Simulation summary

According to ωB97M(2)//PBE0-D3(BJ), the gas-phase reaction Zr(tBu)Cl3 → ZrHCl3 + Me2C=CH2 (remark: not checked against measurements) has a 298 K reaction enthalpy of 122.3 kJ/mol. At the r2SCAN-D4//ωB97X-D3(BJ) level, gas-phase ligand exchange between TiI4 and SiH(CH3)3 to form TiHI3 and SiI(CH3)3 (remark: not checked against measurements) shows a ΔH_r(T = 298 K) of 81.9 kJ/mol. At the PBE0-D3(BJ) level, the gas-phase reaction B(tBu)3 → BH(tBu)2 + Me2C=CH2 (remark: not checked against measurements) shows a 298 K reaction enthalpy of 38.5 kJ/mol and a molar reaction entropy Δ_rS_m at 298 K and 1 bar of 211 J/(mol K). According to ωB97M(2)//PBE0-D3(BJ), the gas-phase reaction WCl5 + H2O → WCl4(OH) + HCl (remark: not checked against measurements; spin-orbit coupling is treated only roughly) has a 298 K reaction enthalpy of -11.8 kJ/mol.